First-principles data

Formula, System, Theory, Remark, "Layer-averaged cation Bader charge (cation layer 1 from the surface, mean of top and bottom) [e]", "Layer-averaged cation Bader charge (cation layer 2 from the surface, mean of top and bottom) [e]", "Layer-averaged cation Bader charge (cation layer 3 from the surface, mean of top and bottom) [e]"
"substrate-free HfO2 film 6 cation layers thick, cut parallel to the (001) plane of the antipolar Pbca crystal", "lattice allowed to relax in the film plane, areas evaluated as cut, nothing adsorbed, axes of the 10.0 × 5.2 × 5.0 Å cell", r²SCAN+rVV10, not checked against measurements, 2.59, 2.64, 2.66
vacuum-separated ZrO2 (100) slab containing 5 cation planes and constructed from the nonpolar orthorhombic structure (space group Pbcn), "pristine surface, indexed using lattice parameters 5.0, 5.6 and 5.2 Å", r²SCAN+rVV10, not checked against measurements; the Pbcn crystal isn't quite a minimum; it may have no barrier to the lower form; only metastable, 2.57, 2.67, 2.69
vacuum-separated Hf0.5Zr0.5O2 (001) slab containing 6 cation planes and constructed from the tetragonal structure (space group P42/nmc), "indexed on a 3.6 × 3.6 × 5.2 Å cell, Hf and Zr in alternate planes, at +3% biaxial strain, bare, held to its symmetry", r²SCAN+rVV10, not checked against measurements; keeps its phase only while its symmetry is held, 2.61, 2.67, 2.67